TiAl (space group P4/mmm), randomly placed interstitial N atoms, 5.9 per 100 lattice sites; PBEsol; ρ 3.97 g/cc; (V − V_perfect)/V_perfect at equal number of lattice sites (uncertainty ≥ 0.5 pp) 1.3 %
AlNi (space group Pm-3m), randomly distributed substitutional Sn on Al sites, 11.8 per 100 lattice sites, or 24% of the Al sites; PBEsol; ρ 7.08 g/cc; (V − V_perfect)/V_perfect at equal number of lattice sites (uncertainty ≥ 0.5 pp) 7.8 %
solid Pt(C12H27O4Si)(cod)(Me) (C12H27O4Si has SMILES CC(C)(C)O[Si]([O-])(OC(C)(C)C)OC(C)(C)C), molecular crystal, space group P21/c, 4 formula units per primitive cell; rev-vdW-DF2; ρ 1.599 g/cc; cell edge length parallel to the unique axis 8.529 Å
tetragonal (P42/nmc) HfO2:Li with Li at a cation-site fraction of 6.25% and compensating V_O at an O-site fraction of 4.69%, stress-free, one quasi-random Hf30Li2O61 cell; r2SCAN+rVV10 (remark: the tetragonal cell is distorted, and is tetragonal only on average); mass density 10.010 g/cc; effective polar phonon frequency 224 cm⁻¹
Ta (space group Im-3m), randomly placed Ar atoms on Ta sites, 3.0 per 100 lattice sites; PBEsol (remark: many defects may have changed form on relaxing); ρ 16.6 g/cc; (V − V_perfect)/V_perfect at equal number of lattice sites (uncertainty ≥ 0.5 pp) 0.7 %
Mo (space group Im-3m), randomly distributed substitutional I on Mo sites, 3.0 per 100 lattice sites; PBEsol; ρ 10.5 g/cc; (V − V_perfect)/V_perfect at equal number of lattice sites (uncertainty ≥ 0.5 pp) 0.9 %
wurtzite AlN with Ga on 4.17% of the cation sites and Gd on 4.17% of the cation sites, stress-free, one quasi-random Al44Ga2Gd2N48 cell; r2SCAN+rVV10; mass density 3.740 g/cc; effective polar phonon frequency perpendicular to the c axis 649 cm⁻¹; effective polar phonon frequency along the c axis 594 cm⁻¹
solid Ti(C9H20N3)2Cl2 (C9H20N3 has SMILES CCN=C([N-]C(C)(C)C)N(C)C), molecular crystal, space group P21/c, 4 formula units per primitive cell, hypothetical packing copied from the Zr analogue, an ordered model of a disordered crystal; rev-vdW-DF2; ρ 1.296 g/cc; cell edge length parallel to the unique axis 11.862 Å
wurtzite ZnS containing 33.3 at.% calcium relative to total cations, stress-free, one quasi-random Zn32Ca16S48 cell; r2SCAN+rVV10; mass density 3.363 g/cc; effective polar phonon frequency perpendicular to the c axis 215 cm⁻¹; effective polar phonon frequency along the c axis 216 cm⁻¹
polar orthorhombic (Pca21) Hf0.5Zr0.5O2 with Ti on 12.5% of the cation sites, (111) film at +2% biaxial strain, one quasi-random Hf14Zr14Ti4O64 cell; r2SCAN+rVV10; mass density 7.659 g/cc; effective polar phonon frequency 243 cm⁻¹
solid Fe(C12H12) (C12H12 has SMILES c1c[cH-]c(CCc2ccc[cH-]2)c1), molecular crystal, space group Pbca, 8 formula units per primitive cell; rev-vdW-DF2; ρ 1.616 g/cc; minimum cell length 7.362 Å; second-smallest lattice parameter, median(a, b, c) 12.277 Å; maximum cell length 19.286 Å
tetragonal polymorph of Hf0.75Zr0.25O2 (P42/nmc) with germanium replacing 6.25% of the host cations, stress-free, one quasi-random Hf23Zr7Ge2O64 cell; r2SCAN+rVV10 (remark: the tetragonal cell is distorted, and is tetragonal only on average); mass density 9.265 g/cc
polar Pca2₁ phase of Hf0.5Zr0.5O2 with 18.8 cat.% Tb and compensating vacancies on 4.69% of O sites, stress-free, one quasi-random Hf13Zr13Tb6O61 cell; r2SCAN+rVV10 (remark: the polar phase is strongly distorted; a more distorted form of the stress-free polar phase is lower); mass density 8.141 g/cc; effective polar phonon frequency 266 cm⁻¹
m-ZrO2 (space group P21/c) with substitutional Sc at 3.12% of cation sites and H at 1.56% of anion sites, stress-free, one quasi-random Zr31ScO63H cell; r2SCAN+rVV10; mass density 5.752 g/cc; effective polar phonon frequency 355 cm⁻¹
solid Cr(C14H24N)2 (C14H24N has SMILES Cc1c(C(C)(C)C)[n-]c(C(C)(C)C)c1C), molecular crystal, space group P21/c, 4 formula units per primitive cell; rev-vdW-DF2; ρ 1.159 g/cc; cell edge length parallel to the unique axis 31.863 Å
wurtzite-type ZnO containing Ce at 4.17% of cation sites and charge-balancing cation vacancies at 4.17% of cation sites, stress-free, one quasi-random Zn44Ce2O48 cell; r2SCAN+rVV10; mass density 5.795 g/cc; effective polar phonon frequency perpendicular to the c axis 353 cm⁻¹; effective polar phonon frequency along the c axis 350 cm⁻¹